Computed values

According to DFT (PBE), SnHfSi2O8 (Imm2) has a Hf–neighbour distance averaged over the 4 closest atoms of 2.058 Å.
At the DFT (PBE) level, the (101) surface of RuNiSi4 (P4/mmm) (6.4 Å film) shows a work function of 5.02 eV.